First-principles data

a-Na2Si2O5, reaction Si-O + HF → Si-F + H-O of one molecule with one Si-O bond, single typical site: bond length 1.64 Å, Si under attack with 4 O neighbors, departing O with 2 Si neighbors and a bond angle of 130°
functional: r2SCAN+rVV10
remark: a learned potential made the glass; other bonds change too
ZPE(pre-reaction complex) − ZPE(free molecule) − ZPE(empty glass): 0.05 eV
ZPE correction to ΔE_rxn (relative to the separated gas molecule and glass): 0.08 eV

densified amorphous SiO2, reaction Si-O + HCl → Si-Cl + H-O of one molecule with one Si-O bond, at one 1.65 Å bond picked for a low product, with the attacked Si bonded to 4 O, and the leaving O to 2 Si at an angle of 123° to the bond
functional: r2SCAN+rVV10
remark: the glass is a bond-switching model
ZPE(pre-reaction complex) − ZPE(free molecule) − ZPE(empty glass): 0.07 eV
transition-state ΔZPE with respect to the free molecule and the bare glass: 0.00 eV
ZPE correction to ΔE_rxn (relative to the separated gas molecule and glass): 0.13 eV

a-La2Hf2O7, reaction Hf-O + H2 → Hf-H + H-O of one molecule with one Hf-O bond, at one 2.15 Å bond picked for a low transition state and for a low product, with the attacked Hf bonded to 6 O, and the leaving O to 2 Hf and 2 La at angles of 90°, 123° and 126° to the bond
functional: r2SCAN+rVV10
remark: a learned potential made the glass; other bonds change too; the energy may include a settling of the glass
ZPE(pre-reaction complex) − ZPE(free molecule) − ZPE(empty glass): 0.17 eV
transition-state ΔZPE with respect to the free molecule and the bare glass: 0.11 eV
ZPE correction to ΔE_rxn (relative to the separated gas molecule and glass): 0.21 eV

a-ZnSnO3, reaction Sn-O + H2 → Sn-H + H-O of one molecule with one Sn-O bond, at a representative 2 Å Sn–O bond, with the attacked Sn coordinated by 5 O, and the leaving O by 2 Sn and 1 Zn at 126° and 132° to that bond
functional: r2SCAN+rVV10
remark: a learned potential made the glass
ZPE(pre-reaction complex) − ZPE(free molecule) − ZPE(empty glass): 0.15 eV

a-InGaZnO4, reaction Ga-O + NH3 → Ga-NH2 + H-O of one molecule with one Ga-O bond, at a representative 1.84 Å Ga–O bond, with the attacked Ga coordinated by 4 O, and the leaving O by 2 Ga and 1 Zn at 115° and 122° to that bond
functional: r2SCAN+rVV10
remark: a learned potential made the glass; other bonds change too; includes a lasting rearrangement of the glass
ZPE(pre-reaction complex) − ZPE(free molecule) − ZPE(empty glass): 0.16 eV

amorphous As2Se3, reaction As-Se + H2 → As-H + H-Se of one molecule with one As-Se bond, at one 2.67 Å bond picked for a low transition state, with the attacked As bonded to 3 Se, and the leaving Se to 2 As at an angle of 108° to the bond
functional: r2SCAN+rVV10
remark: a learned potential made the glass
ZPE(pre-reaction complex) − ZPE(free molecule) − ZPE(empty glass): 0.11 eV
transition-state ΔZPE with respect to the free molecule and the bare glass: 0.08 eV
ZPE correction to ΔE_rxn (relative to the separated gas molecule and glass): 0.14 eV

amorphous hydrogenated carbon (a-C:H) containing 36 at.% hydrogen (C96H54 model), reaction C=C + NH3 → C(NH2)-CH of one molecule with one C=C bond, at one 1.34 Å bond picked as typical, with the attacked C bonded to 1 H and 2 C, and the double bond's other C to 3 C at angles of 117° and 126° to the bond
functional: r2SCAN+rVV10
remark: the glass is a bond-switching model
ZPE(pre-reaction complex) − ZPE(free molecule) − ZPE(empty glass): 0.11 eV
transition-state ΔZPE with respect to the free molecule and the bare glass: 0.01 eV
ZPE correction to ΔE_rxn (relative to the separated gas molecule and glass): 0.22 eV

amorphous silicon oxycarbide with 9% C and no H (modelled as Si42C10O64), reaction Si-C + HCl → Si-Cl + H-C of one molecule with one Si-C bond, at one 1.89 Å bond picked as typical, with the attacked Si bonded to 2 O and 2 C, and the leaving C to 4 Si at angles of 84°, 103° and 112° to the bond
functional: r2SCAN+rVV10
remark: the glass is a bond-switching model
ZPE(pre-reaction complex) − ZPE(free molecule) − ZPE(empty glass): 0.09 eV

a-Hf2Si2O5N2, reaction Si-O + NH3 → Si-NH2 + H-O of one molecule with one Si-O bond, at one 1.61 Å bond picked for a low product, with the attacked Si bonded to 3 O and 1 N, and the leaving O to 1 Si and 1 Hf at an angle of 97° to the bond
functional: r2SCAN+rVV10
remark: a learned potential made the glass; other bonds change too
ZPE(pre-reaction complex) − ZPE(free molecule) − ZPE(empty glass): 0.16 eV
ZPE correction to ΔE_rxn (relative to the separated gas molecule and glass): 0.12 eV

silicon-rich hydrogenated amorphous silicon nitride (SiN:H) with 13% H (modelled as Si52N56H16), reaction Si-H + NH3 → Si-NH2 + H2 of one molecule with one Si-H bond, at one 1.49 Å bond picked for a low transition state, with the attacked Si bonded to 2 H and 2 N, and the leaving H to 1 Si
functional: r2SCAN+rVV10
remark: the glass is a bond-switching model
ZPE(pre-reaction complex) − ZPE(free molecule) − ZPE(empty glass): 0.11 eV
ZPVE correction to the reaction energy (free molecule and guest-free glass as reactants, by-product released to the gas phase): -0.16 eV

porous OSG low-k dielectric (SiCOH) with Si:CH3 = 3:2 (represented by Si27C18O45H54), reaction Si-O + H2S → Si-SH + H-O of one molecule with one Si-O bond, single typical site: bond length 1.61 Å, Si under attack with 4 O neighbors, departing O with 2 Si neighbors and a bond angle of 149°
functional: r2SCAN+rVV10
remark: the glass is a bond-switching model
ZPE(pre-reaction complex) − ZPE(free molecule) − ZPE(empty glass): 0.04 eV
ZPE correction to ΔE_rxn (relative to the separated gas molecule and glass): 0.13 eV

a-GeSe2, reaction Ge-Se + HF → Ge-F + H-Se of one molecule with one Ge-Se bond, single typical site: bond length 2.37 Å, Ge under attack with 4 Se neighbors, departing Se with 2 Ge neighbors and a bond angle of 98°
functional: r2SCAN+rVV10
remark: a learned potential made the glass
ZPE(pre-reaction complex) − ZPE(free molecule) − ZPE(empty glass): 0.05 eV
ZPE correction to ΔE_rxn (relative to the separated gas molecule and glass): 0.01 eV

amorphous Si36O75H6 cell representing SiO2 with one OH per six silicon atoms, reaction Si-OH + CH3OH → Si-OCH3 + H2O of one molecule with one Si-OH bond, single site chosen for low TS energy, bond length: 1.61 Å, attacked Si coordination: 4 O, leaving O coordination: 1 H + 1 Si, bond angle at that O: 120°
functional: r2SCAN+rVV10
remark: the glass is a bond-switching model
ZPE(pre-reaction complex) − ZPE(free molecule) − ZPE(empty glass): 0.09 eV
transition-state ΔZPE with respect to the free molecule and the bare glass: -0.01 eV
ZPVE correction to the reaction energy (free molecule and guest-free glass as reactants, by-product released to the gas phase): -0.02 eV